Simulation summary

r2SCAN predicts that tetragonal Sr4Mg3Ag (P4/mmm) has an average Bader charge of Sr of 1.16 e, an average Bader charge of Mg of -1.06 e and an average Bader charge of Ag of -1.47 e.
r2SCAN predicts that hexagonal Hf3Mo3As2P (P-62m) has a density of states at the Fermi energy including spin-orbit interaction of 0.34 per eV per atom.
r2SCAN predicts that TiTaV2Ge2 (P4mm) has a density of states at the Fermi energy including spin-orbit interaction of 0.42 per eV per atom.
r²SCAN+rVV10 gives rhombohedral GaC3NH12 (R3m) an average Bader volume of N of 8.8 Å^3, an average Bader volume of H of 8.7 Å^3, an average Bader volume of Ga of 16.0 Å^3 and an average Bader volume of C of 8.9 Å^3.
r2SCAN predicts that tetragonal Nb5Si2Sb (I4/mcm) (remark: metallic, and in good metals electrons carry most of the heat) has a Pugh's ductility index (B/G) of 1.72, a speed of longitudinal sound waves of 6.55 km/s, a transverse sound velocity of 3.75 km/s, an average sound velocity of 4.17 km/s, a Debye temperature TD of 481 K and a minimum lattice thermal conductivity of 1.2 W/m·K.
r²SCAN+U gives triclinic La2ZnMoO6 (P-1) an E_hull of 27 meV/atom and a ρ_calc of 6.92 g/cm3.
r2SCAN predicts that orthorhombic ScGaSn (Cmcm) has a bulk resistivity times mean free path along the axis where the product is largest of 17.6 ×10⁻¹⁶ Ω m².
r2SCAN predicts that Mg6GaSn2 (Immm) has a G of 30.3 GPa, an E-modulus of 74.4 GPa, a negative ratio of transverse to axial strain of 0.23, a ρ_calc of 3.39 g/cm3, a bulk modulus of 45.7 GPa and an elastic anisotropy (universal index) of 0.09.
r2SCAN predicts that hexagonal YPd3Ga2 (P6/mmm) has an interband part of Im ε(ω) at a photon energy of 3 eV of 9.5 and an interband part of Im ε(ω) at a photon energy of 5 eV of 5.7.
r²SCAN+rVV10 gives monoclinic C6H10CdN4O8S2 (P21/c) a cadmium 4d occupation number per atom of 10, an occupied Cd 4d band centre relative to the VBM of -5.96 eV, a carbon 2p occupation number per atom of 2.8, an occupied C 2p band centre relative to the VBM of -4.42 eV, an oxygen 2p occupation number per atom of 4.9 and an occupied O 2p band centre relative to the VBM of -3.08 eV.
r²SCAN+U gives monoclinic BaCaVO(PO4)2 (P21/c) a C46 of 17.5 GPa.
r2SCAN predicts that orthorhombic Sr2LaCu4O8 (Cmmm) has an atomic volume of 13.2 Å³ per atom.